Calculated properties

| compound | case | functional | CQ(⁶⁹Ga) [MHz] | EFG asymmetry parameter η | spin density integrated over the atom's Voronoi cell [electrons] | s contribution to the site's PAW-sphere spin magnetisation [electrons] | l = 1 component of the spin population in the atom's PAW sphere [electrons] | d-orbital spin population in the atom's PAW sphere [electrons] |
|---|---|---|---|---|---|---|---|---|
| hexagonal gallium nitride | complex of an interstitial F atom and a Cd-on-Ga substitution, charge -1, spin 1/2, about C1 symmetry, nucleus: Ga with 4 N at 1.93 to 1.95 Å, 4.54 Å from the atom with the most spin | HSE | -5.24 | 0.03 | 0.006 | 0.001 | 0.006 | 0.002 |